Calculations on tetragonal Zn6Au2Sr in P4/mmm with r2SCAN meta-GGA yield an ε2 at 3 eV excluding the intraband (Drude) term of 6.7 and an ε2 at 5 eV excluding the intraband (Drude) term of 2.6. Calculations on tetragonal AuAg3Zr4 in P4mm with r2SCAN meta-GGA yield an ε2 at 3 eV excluding the intraband (Drude) term of 13 and an ε2 at 5 eV excluding the intraband (Drude) term of 7.8. Calculations on monoclinic Zn7Pd4Y3 in C2/m with r2SCAN meta-GGA yield an ε2 at 3 eV excluding the intraband (Drude) term of 7.6 and an ε2 at 5 eV excluding the intraband (Drude) term of 5.4. Calculations on rhombohedral AlPtMgBa in R3m with r2SCAN meta-GGA yield an ε2 at 3 eV excluding the intraband (Drude) term of 5.9 and an ε2 at 5 eV excluding the intraband (Drude) term of 4.7. With r2SCAN meta-GGA, we obtain for orthorhombic ZnAu2Ba in Pnma an ε2 at 0.5 eV excluding the intraband (Drude) term of 58, an ε2 at 0.75 eV excluding the intraband (Drude) term of 37, an ε2 at 1 eV excluding the intraband (Drude) term of 30, an ε2 at 1.25 eV excluding the intraband (Drude) term of 22, an ε2 at 1.5 eV excluding the intraband (Drude) term of 19 and an ε2 at 2 eV excluding the intraband (Drude) term of 15. Calculations on tetragonal Pt4Pd5 in I4/mmm with r2SCAN meta-GGA yield an ε2 at 3 eV excluding the intraband (Drude) term of 9.0 and an ε2 at 5 eV excluding the intraband (Drude) term of 4.6. Calculations on tetragonal Zn2Rh5GeB2 in P4/mbm with r2SCAN meta-GGA yield an ε2 at 0.5 eV excluding the intraband (Drude) term of 40, an ε2 at 0.75 eV excluding the intraband (Drude) term of 37, an ε2 at 1 eV excluding the intraband (Drude) term of 39, an ε2 at 1.25 eV excluding the intraband (Drude) term of 28, an ε2 at 1.5 eV excluding the intraband (Drude) term of 22 and an ε2 at 2 eV excluding the intraband (Drude) term of 19. Calculations on monoclinic CuPd2Ba2 in C2/c with r2SCAN meta-GGA yield an ε2 at 3 eV excluding the intraband (Drude) term of 10 and an ε2 at 5 eV excluding the intraband (Drude) term of 5.0. Calculations on monoclinic ZnAuCa2N in P21/m with r2SCAN meta-GGA yield an ε2 at 0.5 eV excluding the intraband (Drude) term of 21, an ε2 at 0.75 eV excluding the intraband (Drude) term of 16, an ε2 at 1 eV excluding the intraband (Drude) term of 10, an ε2 at 1.25 eV excluding the intraband (Drude) term of 12, an ε2 at 1.5 eV excluding the intraband (Drude) term of 9.0 and an ε2 at 2 eV excluding the intraband (Drude) term of 5.8. Calculations on monoclinic Sc6BiSe5 in C2/m with r2SCAN meta-GGA yield an ε2 at 0.5 eV excluding the intraband (Drude) term of 55, an ε2 at 0.75 eV excluding the intraband (Drude) term of 27, an ε2 at 1 eV excluding the intraband (Drude) term of 11, an ε2 at 1.25 eV excluding the intraband (Drude) term of 6.6, an ε2 at 1.5 eV excluding the intraband (Drude) term of 5.1 and an ε2 at 2 eV excluding the intraband (Drude) term of 4.1. Calculations on Ca2Zn4Ga3Ge in P-4m2 with r2SCAN meta-GGA yield an ε2 at 0.5 eV excluding the intraband (Drude) term of 48, an ε2 at 0.75 eV excluding the intraband (Drude) term of 30, an ε2 at 1 eV excluding the intraband (Drude) term of 19, an ε2 at 1.25 eV excluding the intraband (Drude) term of 12, an ε2 at 1.5 eV excluding the intraband (Drude) term of 19 and an ε2 at 2 eV excluding the intraband (Drude) term of 17. With r2SCAN meta-GGA, we obtain for monoclinic SnInPt2Sr in P21/m an ε2 at 3 eV excluding the intraband (Drude) term of 7.5 and an ε2 at 5 eV excluding the intraband (Drude) term of 5.3. With r2SCAN meta-GGA, we obtain for orthorhombic Ir7Nb5 in Pmm2 an ε2 at 0.5 eV excluding the intraband (Drude) term of 109, an ε2 at 0.75 eV excluding the intraband (Drude) term of 78, an ε2 at 1 eV excluding the intraband (Drude) term of 52, an ε2 at 1.25 eV excluding the intraband (Drude) term of 38, an ε2 at 1.5 eV excluding the intraband (Drude) term of 33 and an ε2 at 2 eV excluding the intraband (Drude) term of 29. With r2SCAN meta-GGA, we obtain for monoclinic ZnPtRh6 in C2/m an ε2 at 3 eV excluding the intraband (Drude) term of 15 and an ε2 at 5 eV excluding the intraband (Drude) term of 4.6. With r²SCAN+rVV10, we obtain for tetragonal Bi8Zn3La4 in I-42m an ε2 at 0.5 eV excluding the intraband (Drude) term of 14, an ε2 at 0.75 eV excluding the intraband (Drude) term of 11, an ε2 at 1 eV excluding the intraband (Drude) term of 15, an ε2 at 1.25 eV excluding the intraband (Drude) term of 16, an ε2 at 1.5 eV excluding the intraband (Drude) term of 16 and an ε2 at 2 eV excluding the intraband (Drude) term of 22. With r2SCAN meta-GGA, we obtain for orthorhombic GaNiLa in Pnma an ε2 at 3 eV excluding the intraband (Drude) term of 13 and an ε2 at 5 eV excluding the intraband (Drude) term of 7.3. With r2SCAN meta-GGA, we obtain for hexagonal GaPdHf in P-62c an ε2 at 0.5 eV excluding the intraband (Drude) term of 30, an ε2 at 0.75 eV excluding the intraband (Drude) term of 25, an ε2 at 1 eV excluding the intraband (Drude) term of 31, an ε2 at 1.25 eV excluding the intraband (Drude) term of 24, an ε2 at 1.5 eV excluding the intraband (Drude) term of 28 and an ε2 at 2 eV excluding the intraband (Drude) term of 24. With r2SCAN meta-GGA, we obtain for orthorhombic Au3Ag3Cu2 in Immm an ε2 at 0.5 eV excluding the intraband (Drude) term of 64, an ε2 at 0.75 eV excluding the intraband (Drude) term of 30, an ε2 at 1 eV excluding the intraband (Drude) term of 12, an ε2 at 1.25 eV excluding the intraband (Drude) term of 5.6, an ε2 at 1.5 eV excluding the intraband (Drude) term of 3.1 and an ε2 at 2 eV excluding the intraband (Drude) term of 3.2. Calculations on orthorhombic Pd4ScY3 in Pmmm with r2SCAN meta-GGA yield an ε2 at 3 eV excluding the intraband (Drude) term of 4.7 and an ε2 at 5 eV excluding the intraband (Drude) term of 9.5. With r2SCAN meta-GGA, we obtain for orthorhombic AlGa2Pt2NiZr3 in Amm2 an ε2 at 3 eV excluding the intraband (Drude) term of 16 and an ε2 at 5 eV excluding the intraband (Drude) term of 12. With r2SCAN meta-GGA, we obtain for BaYNi2P2 in P-3m1 an ε2 at 0.5 eV excluding the intraband (Drude) term of 34, an ε2 at 0.75 eV excluding the intraband (Drude) term of 29, an ε2 at 1 eV excluding the intraband (Drude) term of 14, an ε2 at 1.25 eV excluding the intraband (Drude) term of 15, an ε2 at 1.5 eV excluding the intraband (Drude) term of 17 and an ε2 at 2 eV excluding the intraband (Drude) term of 8.7. Calculations on Cs2TlTeSe in P21/m with r²SCAN+rVV10 yield an ε2 at 3 eV excluding the intraband (Drude) term of 3.1 and an ε2 at 5 eV excluding the intraband (Drude) term of 6.5. Calculations on monoclinic Zn2Ba3Sb4 in C2/m with r²SCAN+rVV10 yield an ε2 at 0.5 eV excluding the intraband (Drude) term of 1.0, an ε2 at 0.75 eV excluding the intraband (Drude) term of 1.6, an ε2 at 1 eV excluding the intraband (Drude) term of 2.7, an ε2 at 1.25 eV excluding the intraband (Drude) term of 2.5, an ε2 at 1.5 eV excluding the intraband (Drude) term of 3.0 and an ε2 at 2 eV excluding the intraband (Drude) term of 9.1. With r²SCAN+rVV10, we obtain for SrZn2Sb2 in Amm2 an ε2 at 0.5 eV excluding the intraband (Drude) term of 2.9, an ε2 at 0.75 eV excluding the intraband (Drude) term of 1.9, an ε2 at 1 eV excluding the intraband (Drude) term of 1.1, an ε2 at 1.25 eV excluding the intraband (Drude) term of 0.89, an ε2 at 1.5 eV excluding the intraband (Drude) term of 2.1 and an ε2 at 2 eV excluding the intraband (Drude) term of 4.0.